{"formula": "gaseous CuCl(NCMe)", "case": "name: (acetonitrile)chlorocopper", "xc": "ωB97M-V without VV10//ωB97X-D3(BJ)", "remark": "not checked against measurements", "mean static electronic polarisability [Å^3]": 10.6}
{"formula": "gaseous TaF3", "case": "name: tantalum trifluoride", "xc": "ωB97M-V without VV10//ωB97X-D3(BJ)", "remark": "not checked against measurements", "mean static electronic polarisability [Å^3]": 7.23}
{"formula": "gaseous IrO(OH)2", "case": "name: dihydroxooxoiridium", "xc": "ωB97M-V without VV10//ωB97X-D3(BJ)", "remark": "not checked against measurements", "mean static electronic polarisability [Å^3]": 7.41}
{"formula": "gaseous Y(OH)3", "case": "name: trihydroxoyttrium", "xc": "ωB97M-V without VV10//ωB97X-D3(BJ)", "remark": "not checked against measurements", "mean static electronic polarisability [Å^3]": 7.29}
{"formula": "gaseous Au(PMe3)", "case": "name: (trimethylphosphine)gold", "xc": "ωB97M-V without VV10//ωB97X-D3(BJ)", "remark": "not checked against measurements", "mean static electronic polarisability [Å^3]": 17.3}
{"formula": "gaseous Cu(thd)", "case": "name: (2,2,6,6-tetramethyl-3,5-heptanedionato)copper", "xc": "ωB97M-V without VV10//ωB97X-D3(BJ)", "remark": "not checked against measurements", "mean static electronic polarisability [Å^3]": 24.7}
{"formula": "gaseous AlCl(NH2)", "case": "name: amidochloroaluminium", "xc": "ωB97M-V without VV10//ωB97X-D3(BJ)", "remark": "not checked against measurements", "mean static electronic polarisability [Å^3]": 8.62}
{"formula": "gaseous InMe2(SiH3)", "case": "name: dimethyl(silyl)indium", "xc": "ωB97M-V without VV10//ωB97X-D3(BJ)", "remark": "not checked against measurements", "mean static electronic polarisability [Å^3]": 14.7}
{"formula": "gaseous WFCl", "case": "name: chlorofluorotungsten", "xc": "ωB97M-V without VV10//ωB97X-D3(BJ)", "remark": "not checked against measurements; a ground state's spin is unsure", "mean static electronic polarisability [Å^3]": 9.14}
{"formula": "gaseous WH2Cl3", "case": "name: trichlorodihydridotungsten", "xc": "ωB97M-V without VV10//ωB97X-D3(BJ)", "remark": "not checked against measurements; a structure keeps a stray imaginary mode", "mean static electronic polarisability [Å^3]": 13.1}
{"formula": "gaseous TiH3(SH)", "case": "name: trihydrido(sulfanyl)titanium", "xc": "ωB97M-V without VV10//ωB97X-D3(BJ)", "remark": "not checked against measurements", "mean static electronic polarisability [Å^3]": 9.86}
{"formula": "gaseous GeF", "case": "name: fluorogermylidyne radical", "xc": "ωB97M-V without VV10//ωB97X-D3(BJ)", "remark": "not checked against measurements", "mean static electronic polarisability [Å^3]": 5.45}
{"formula": "gaseous P(OH)3", "case": "name: trihydroxyphosphine", "xc": "ωB97M-V without VV10//ωB97X-D3(BJ)", "remark": "not checked against measurements", "mean static electronic polarisability [Å^3]": 5.99}
{"formula": "gaseous GaMe(NCO)", "case": "name: (isocyanato)(methyl)gallium", "xc": "ωB97M-V without VV10//ωB97X-D3(BJ)", "remark": "not checked against measurements", "mean static electronic polarisability [Å^3]": 10.6}
{"formula": "gaseous TiH(NHMe)3", "case": "name: hydridotris(methylamido)titanium", "xc": "ωB97M-V without VV10//ωB97X-D3(BJ)", "remark": "not checked against measurements", "mean static electronic polarisability [Å^3]": 16.4}
{"formula": "gaseous MoCp2H", "case": "name: bis(cyclopentadienyl)hydridomolybdenum", "xc": "ωB97M-V without VV10//ωB97X-D3(BJ)", "remark": "not checked against measurements", "mean static electronic polarisability [Å^3]": 20.8}